DFT results

Within GGA-PBEsol, neutral S on the Se site in ordered CdS0.75Se0.25 (#156) (32 atoms per supercell, pure elements as reference) is found to have a formation energy of -0.2 eV.